r2SCAN+rVV10 predicts that cesium barium niobium selenide (CsBaNbSe4) (space group P2_1/m) has a magnitude of e²qQ/h at the Ba site of 37.2 MHz, a highest Ba NQR frequency of 20.9 MHz, a principal EFG component Vzz at the Nb site of -3.46 ×10²¹ V/m², an EFG asymmetry (Nb) of 0.04, a magnitude of e²qQ/h at the Nb site of 26.8 MHz and a highest Nb NQR frequency of 4.46 MHz.

r²SCAN gives the V-Pt-Al compound VPtAl2 (space group P4/mmm) a distance between the nearest platinum and aluminum atoms of 2.68 angstrom and a distance between the nearest vanadium and aluminum atoms of 2.68 angstrom.

r²SCAN gives the Y-Ag-In compound YAg3In2 (space group C2/m) an ε2 at 0.5 eV excluding the intraband (Drude) term of 71, an ε2 at 0.75 eV excluding the intraband (Drude) term of 55, an ε2 at 1 eV excluding the intraband (Drude) term of 46, an ε2 at 1.25 eV excluding the intraband (Drude) term of 33, an ε2 at 1.5 eV excluding the intraband (Drude) term of 29 and an ε2 at 2 eV excluding the intraband (Drude) term of 17.

r²SCAN gives the Sc-Ir-Sn compound Sc3Ir2Sn3 (space group P-62m) a maximum ρλ over the transport axes of 25.2 ×10⁻¹⁶ Ω m².